Simulation summary

r2SCAN gives an additional cobalt atom in the amorphous TiO₂ matrix (+3 charge state, average over supercells) (remark: a learned potential made the glass) a Bader charge of Co in the initial-state minimum before the hop of 1.65 e, a total magnetization at the starting point of the migration path of 3.3 μB, a d_NN(Co) in the initial state of migration of 1.86 angstrom and a strain energy of the amorphous host at the initial state of the hop of 3.50 eV.